Computed values

Calculations on the reaction Mg* + 2 F* + 2 PEt3(g) → Mg vacancy + MgF2(PEt3)2(g) at a top Mg atom (originally bonded to 5 F) on (110)-oriented MgF2 surface (1.58 nm² surface cell) with HSE06-D3(BJ)//r2SCAN+rVV10 (remark: not checked against measurements) yield a ΔE_rxn per atom removed (overall reaction) of 3.70 eV.

With rev-vdW-DF2//r2SCAN+rVV10, we obtain for the reaction Ni* + 2 Cl* + 2 PEt3(g) → NiCl2(PEt3)2(g) at the added Ni atom (originally bonded to 4 Cl) on NiCl2(10-14) + 1 NiCl2 unit (1.44 nm² surface cell) (remark: not checked against measurements; another spin state is close in energy) a ΔE_rxn per atom removed (overall reaction) of -2.57 eV.

With RPBE//r2SCAN+rVV10, we obtain for the reaction Mg* + 2 Cl* + CH3SH(g) → Mg vacancy + MgCl(SCH3)(g) + HCl(g) at a top Mg atom (originally bonded to 5 Cl) on (10-14)-oriented MgCl2 surface (1.56 nm² surface cell) (remark: r2SCAN+rVV10 missed its lab check on which materials etch) a ΔE_rxn per atom removed (overall reaction) of 2.82 eV.

Calculations on the reaction In* + 3 F* + NMe3(g) → In vacancy + InF3(NMe3)(g) at a top In atom (originally bonded to 3 O and 3 F) on fluorinated bixbyite In2O3(111), with 3.4 F per nm² (1.78 nm² cell) with ωB97M-V//r2SCAN+rVV10 (remark: not checked against measurements) yield a ΔE_rxn per atom removed (overall reaction) of 4.91 eV.